Calculated properties

According to DFT-r2SCAN, Ni2AuAgSn4 in C2/m has a unit cell dimension a of 12.88 Å, a b-axis lattice constant of 4.108 Å and a cell length c of 7.123 Å. According to GAM, AgNb₃O₈ in Cm has an ε∞ (isotropic average) of 5.016 and a polarization-averaged long-wavelength refractive index of 2.240. At the DFT-r2SCAN level, Pt substituting for Cu (PtCu) in chalcopyrite-type CuPN₂ (1/8 substitution) shows an energy of substitution of 2.8 eV. At the DFT-r2SCAN level, the (11-20) surface of BaInGe in P3m1 (11.4 Å film) shows an average nearest-neighbour interatomic distance of 2.975 Å, a slab thickness between the outermost nuclei of 9.785 Å and a shortest interatomic distance d_min of 2.625 Å. At the DFT-r2SCAN level, a neutral O interstitial in Sc2S3 in C2/c (30-atom cell) shows a largest displacement of a host atom of 0.929 Å. According to DFT (LDA), a (101̄0)-oriented surface of Mg₂Ga in P6̄2m (13.4 Å slab) has a work function of 4.0 eV. According to PBEsol+DMFT, Ti substituting for Ga (TiGa) in rhombohedral perovskite LaGaO₃ (x_Ti = 25%) has a largest lasting magnetic moment of any d shell in the paramagnetic regime of 0.924 μ_B and a highest instantaneous on-site magnetic moment of the d electrons of 1.335 μ_B. According to DFT-PBEsol, RuZnSn₄ in I4/mcm (remark: doubtful) has an electronic density of states near the Fermi level (within about 0.4 eV) of 0.299 states/eV per atom. According to GAM, Si substituting for Ge (SiGe) in IrGe₂ in Fm3̄m (1/16 substitution) has an electronic density of states near the Fermi level (within about 0.4 eV) of 0.429 states/eV per atom. According to DFT-HSE06, the (001) surface of Pd8CuGe2 in Immm (11.5 Å film) has a work function of 4.9 eV. According to r2SCAN+rVV10, a sheet of Mg₂Ga₂S₂Se₃ in P3̄m1 (2 layers thick) has a CBM depth below vacuum of 3.9 eV. At the SCAN+rVV10 level, Ta₂NbWC₃ in R3m shows an electronic density of states near the Fermi level (within about 0.4 eV) of 0.353 states/eV per atom.